Cu_2 cluster on α-cristobalite SiO<sub>2</sub>(101) (4.9 Si-H/nm²), adsorption only, no surface reaction by rev-vdW-DF2 (remark: the same calculation in r2SCAN+rVV10 missed its lab check) → energy of the heaped or upright form less the flat-lying form 0.00 eV
titanium cluster (n = 5) on a graphene support, adsorption only, no surface reaction by r2SCAN+rVV10 (remark: this method missed its lab check) → energy of the heaped or upright form less the flat-lying form -0.92 eV
supported Ag_4 cluster on Ru(0001) with a quarter-monolayer (2×2) adlayer of hcp-site O, adsorption only, no surface reaction by r2SCAN+rVV10 (remark: this method missed its lab check; the slab's magnetism may be an artefact) → energy of the heaped or upright form less the flat-lying form 0.28 eV
a 4-atom Nb cluster on bare TiN(100), unreacted with the surface by r2SCAN+rVV10 (remark: this method missed its lab check; a much lower form may have been missed) → energy of the heaped or upright form less the flat-lying form 4.10 eV